Q: What does PBE0-D3(BJ)/SMD//B3LYP-D4 give for Si-N bond breaking by H$_3$PO$_4$(aq) in SiCN modeled as a Si(OH)$_3$-N(CH$_3$)SiH$_3$ cluster (microsolvated by 3 extra waters, 1 mol/L etchant, associative route) (remark: this method missed its lab check; a structure keeps a stray imaginary mode)?
A: The Gibbs free energy change ΔG on going from the separated reactants to the second TS (Si–N scission) at 25 °C is 11.3 kJ/mol.

Q: What does RPBE//rev-vdW-DF2 give for the reaction Cu(hfac)(vtms)* → Cu(vtms)* + hfac* on Al/Cu-terminated θ-CuAl2(101) (hfac: hexafluoroacetylacetonate, vtms: vinyltrimethylsilane, SiC5H12) (remark: the top lies below the separated reactants or products)?
A: The E$_a$ from the adsorbed reactant is -0.06 eV and the transition-state energy referenced to the vapour-phase reactant is -0.27 eV.

Task: estimate the TASK on r2SCAN geometries result for Si$_3$Ge:Be (P-4m2, [Be] = 7.5×10²⁰ cm⁻³, 2.08% of Si sites) (ordered alloy host, neutral periodic dopants, site surrounded by 2 Si and 2 Ge, undoped r2SCAN lattice kept, Wyckoff site symmetry mm2, no SOC) (remark: not checked against measurements; another form is close in energy, and other methods may prefer it).
Answer: carrier group velocity at the Fermi surface divided by that of the pristine host band, corrected for the array's zone folding 0.95, unfolded-band spectral weight at k$_F$ 82 %, proportion of the band's wavefunction weight on Be sites at E = E$_F$ 4.9 % and projected weight of the undoped band on the atom to be replaced, at the Fermi surface 1.4 %

Q: What does r2SCAN with a full core hole give for an O atom (neighbours In at 2.08 Å (which has 5 O), In at 2.09 Å (5 O), In at 2.24 Å (6 O); 2.63 Å from the defect) at an O vacancy (charge +2; the missing O was bonded to 2 In and 1 Ga; nearest metals Ga at 2.1 Å, In at 2.3 Å, In at 2.4 Å, In at 3.4 Å and In at 3.6 Å) in indium gallium oxide (amorphous, 2 In per 1 Ga) (smeared by 1 eV, energy axis anchored to the peak position measured for ZnO) (remark: not checked against measurements; a learned potential made the glass)?
A: The oxygen K-edge photoabsorption cross section at peak 1 of 3 is 0.95 Mb, the cross section at the 2nd of 3 maxima in the O K-edge NEXAFS is 0.69 Mb and the O K-edge XAS peak height (absolute cross section, 3rd of 3 peaks) is 0.36 Mb.